Calculated properties

We ran DFT (PBEsol) on a (100) slab of LiBiSeTe in Pmn2$_1$, No. 31 (6.7 Å slab) and found that its mean distance to the nearest neighbour is 2.776 Å, its distance between the film's outermost nuclei is 4.740 Å and its shortest distance between two atoms is 2.531 Å.
When a (110) surface slab of CeTe (t ≈ 8 Å, outermost Ce atoms replaced with La) is calculated with DFT-LDA, the work function is 2.9 eV.
When a (100) slab of Al$_3$P$_2$As in I$\bar{4}$m2, No. 119 (5.9 Å slab) is calculated with vdW-DF-C09, the ionization energy is 5.4 eV.
When Pt6TiSi2 in P3 is calculated with DFT (PBE), the density of states within about 0.4 eV of the Fermi level is 0.251 states/eV per atom.
We ran RPBE on In substituting for Si (site 2 of 2) in GeSi5N8 in I-4 (1 in 10) and found that its net spin moment of the cell is 0.998 μB and its largest spin moment on one atom is 0.083 μB.
We ran r2SCAN meta-GGA on neutral antisite Pd on the Au sublattice in Pd$_2$Au in Immm, No. 71 (cell size N$_{atoms}$ = 27) (remark: doubtful) and found that its density of states within about 0.4 eV of the Fermi level is 1.032 states/eV per atom.
When a two-dimensional crystal of AgNO$_2$ in Imm2, No. 44 (thickness of 3 layers) is calculated with PBE+D3(BJ), the mean distance to the nearest neighbour is 1.477 Å, the height between the outermost atoms is 9.508 Å and the mean spacing of the layers is 3.581 Å.
When Zr$_2$HfGeO$_8$ in I$\bar{4}$, No. 82 is calculated with DFT (PBE) (remark: doubtful: it includes the strain energy of another functional's geometry), the energy of mixing from ZrGeO4 and ZrHfO4 in the I41/a structure is -15.39 meV/atom.
We ran PW91 on a (11$\bar{2}$0) slab of AgInTe$_2$ in R3m, No. 160 (4.4 Å slab) and found that its ionization energy is 4.7 eV.
We ran PBE0 on a sheet of C in Fmmm (1 layer) and found that its calculated band gap is 0.0 eV. When C (graphene, P6/mmm) is measured, the band gap is 0.0 eV (monolayer).
We ran DFT (PBE) on a (11$\bar{2}$0) surface slab of Ti (t ≈ 9 Å, outermost Ti atoms replaced with Al) and found that its density of states within about 0.2 eV of the Fermi level is 1.350 states/eV per atom.
When a two-dimensional crystal of TaAsCl in R3m, No. 160 (thickness of 2 layers) is calculated with rev-vdW-DF2, the density of states within about 0.2 eV of the Fermi level is 0.523 states/eV per atom.
We ran DFT (PBEsol) on ordered Si$_{0.75}$Ge$_{0.25}$O$_2$ in C2, No. 5 (remark: doubtful: it includes the strain energy of another functional's geometry) and found that its formation energy is -2.6 eV per atom.
When Sb replacing Si (site 3 of 4) in SiC in Cm, No. 8 (1 out of 16) is calculated with DFT (PBEsol), the substitution energy is 4.0 eV.
When a (100) slab of CsAg$_3$S$_2$ in C2/m, No. 12 (14.6 Å slab) is calculated with DFT (PBEsol), the ionization energy is 4.0 eV.
When a two-dimensional crystal of Ti$_3$SnS$_8$ is calculated with HSE06 hybrid DFT, the ionization energy is 6.7 eV.
We ran Stillinger-Weber (force field) on Hg$_2$ZnS$_2$Se in P3m1, No. 156 (remark: without LO-TO splitting) and found that its highest zone-center phonon is 420 cm⁻¹.
We ran rev-vdW-DF2 on Ga replacing Al (site 2 of 5) in WCrAl$_{10}$ in P312, No. 149 (1 out of 30) and found that its density of states within about 0.4 eV of the Fermi level is 0.256 states/eV per atom.
When the (100) surface of Y2ScInN4 in I-4m2 (7.2 Å film) is calculated with DFT-LDA, the ionization energy is 4.0 eV.
When Cd substituting for In in InPS4 in I-4 (1 in 5) is calculated with PBE+D3(BJ) (remark: doubtful), the net spin moment of the cell is 0.000 μB and the largest spin moment on one atom is 0.000 μB.
We ran AM05 on TaW$_2$Si$_6$ in C2/m, No. 12 and found that its density of states within about 0.4 eV of the Fermi level is 0.224 states/eV per atom.
When a (110) slab of NaBS$_2$ in P2$_1$/c, No. 14 (8.5 Å slab) is calculated with DFT (PBEsol), the ionization energy is 5.1 eV.
We ran r2SCAN meta-GGA on a (11$\bar{2}$0) slab of HfSiC$_2$ in R3m, No. 160 (9.8 Å slab) and found that its electron affinity is 2.8 eV.
We ran DFT (PBEsol) on a (010) slab of SnSi$_2$ in Imm2, No. 44 (slab thickness 12.3 Å, H-passivated) and found that its distance between the film's outermost nuclei other than H is 10.15 Å and its shortest distance between two atoms other than H is 2.345 Å.